Simulation summary

Crystal, Symmetry, System, Functional, Remark, Result
TaMn₂P₂, I4/mmm, -, HSE06, -, computed band gap 0.00 eV
Ta₃Mo₅, P4/mmm, -, PET-OMAD-S (machine-learned potential), -, shear modulus (Hill average) 80.48 GPa; Young's modulus (Hill average) 216.2 GPa; elastic constant C11 378.2 GPa; elastic constant C12 159.2 GPa; elastic constant C13 157.1 GPa; elastic constant C33 368.7 GPa
C24H20O4, P21/c, at 2 GPa, optB88-vdW, -, computed band gap 0.27 eV
ordered InAl₀.₅Ga₀.₅Se₃, P1, under uniaxial strain of +0.75% in the [001] direction, HSE06, -, lattice constant a 6.969 Å; lattice constant b 6.984 Å; lattice constant c 7.060 Å; density 4.793 g/cm³; mean distance to the nearest neighbour 2.413 Å; shortest distance from Se to its first shell of neighbours 2.321 Å
ZrHf2Al4, I4/mmm, -, r2SCAN, -, energy of formation -0.41 eV/atom
Pt₇Pd, Fm-3m, biaxially strained by +0.75% in the (001) plane, TM, -, "density of states within about 0.2 eV of the Fermi level 1.847 states/eV per atom; energy relative to the unstrained cell 1.283 meV/atom; mean in-plane stress, positive in tension 1.758 GPa"
RbGdTe2, R-3m, -, PET-OMat-S (machine-learned potential), -, bulk modulus 26 GPa
AlGa3Te3Se, Cm, +1% biaxial strain in the (001) plane, MACE-MPA-0+D3(BJ) (machine-learned potential), -, "energy relative to the unstrained cell 1.524 meV/atom; mean in-plane stress, positive in tension 0.867 GPa"
Ba₂SrMgS₄, P2/m, -, r2SCAN, -, volume 27.6 Å³/atom
TaRhCu₂Ni₂, Imm2, -, HSE06, -, bulk modulus 223 GPa
ScAg₅As, P4/mmm, fixed ScPd₅As cell, HSE06, -, density of states within about 0.2 eV of the Fermi level 0.373 states/eV per atom
FeCo₂Pt, P4/mmm, -, PBEsol, doubtful, magnetocrystalline anisotropy (positive for an easy axis) 0.017 meV/atom; magnetocrystalline anisotropy per volume (positive for an easy axis) 0.232 MJ/m³
PbHfSe₃, Amm2, -, TASK, -, mean electron mass 0.47 m_e
VSn2SSe5, P3m1, on the lattice of TaSn2SSe5, LDA, -, density of states within about 0.2 eV of the Fermi level 0.379 states/eV per atom; spin polarisation near the Fermi level 69.39 %; largest spin moment on one atom 1.320 μB
CaOsF6, R-3m, -, PBEsol+SOC, -, "largest spin moment on one atom 1.138 μB; largest orbital moment on one atom, in size 0.497 μB"
Ni2SSe2, R-3m, at 6 GPa, PBEsol, -, density of states within about 0.2 eV of the Fermi level 0.583 states/eV per atom